First-principles data

| Compound | Space group | Case | Method | Remark | Result |
|---|---|---|---|---|---|
| chalcopyrite MgSiN2 | I-42d | (110) surface, 9.8 Å film | PET-OMAD-S (machine-learned potential) | - | γ_surf 2.18 J m⁻² |
| Nb4TeS3Se4 | - | freestanding sheet | HSE06 | doubtful: this k-mesh is coarse for a metal | workfunction 4.81 eV |
| In2NS | No. 166 | neutral point defect Va_{N}, 28-atom cell | PBE | - | density of states within about 0.4 eV of the Fermi energy 0.226 states/eV per atom |
| AlGaO3 | No. 161 | neutral point defect Al_{Ga}, 40-atom cell | r²SCAN | - | average nearest-neighbor outward relaxation at the defect site -0.051 Å; largest displacement of a host atom 0.066 Å |
| Hf2ZrCN2 | I4/mmm | - | PBE | - | density of states within about 0.4 eV of the Fermi energy 0.234 states/eV per atom |
| BiSbSe3 | No. 160 | freestanding sheet, 3 layers | r²SCAN+D3(BJ) | - | calculated band gap 0.42 eV |
| Zr3Ag | P4/mmm | under -1% of biaxial strain in the (001) plane | PBEsol | - | density of states within about 0.4 eV of the Fermi energy 1.214 states/eV per atom |
| ScGeBiTe4 | No. 160 | - | rev-vdW-DF2 | - | mean atomic volume 30.5 Å3/atom |